Simulation summary

compound, symmetry, case, functional, electron affinity χ [eV], expt.
(010) Al2O3 surface, "C2/c, No. 15", 11.5-Å-thick slab, HSE06 hybrid DFT, 2.91, Al2O3 (phase not stated): electron affinity = 1.92 eV
HfSn2F8, "C2/m, No. 12", "nanosheet, number of layers: 1", r2SCAN+rVV10, 1.66, -
(11-20) LaBaNO surface, "R3m, No. 160", 5.7-Å-thick slab, HSE06 hybrid DFT, 1.21, -
(110) VN surface, "I4_1md, No. 109", 4.7-Å-thick slab, HISS, 2.53, -
(010) In3NAsSb surface, "Cm, No. 8", 8.2-Å-thick slab, HSE06 hybrid DFT, 4.07, -
CsBiSTe, R3m, "(11-20) surface, 6.5 Å film", sX-LDA, 3.55, -
Rb2TeO2F4, -, "slab model of the (110) surface, ~10 Å thick ({10-10} of the parent hexagonal lattice), outermost Rb replaced by Tl", DFT (PBEsol), 3.38, -
BeZn2SeTe2, P3m1, "(11-20) surface, 8.2 Å film", HSE06 hybrid DFT, 3.10, -
CsHO, Pnma, "(110) surface, 9.2 Å film", r2SCAN+rVV10, 0.53, -
Bi4Sb2SeTe8, -, sheet, r2SCAN meta-GGA, 4.42, -
(110) La2OSe2 surface, "Cmc2_1, No. 36", 8.0-Å-thick slab, PBEsol+D3(BJ), 2.75, -
AgZn2GaO4, I-42m, "(100) surface, 7.2 Å film", r2SCAN meta-GGA, 5.82, -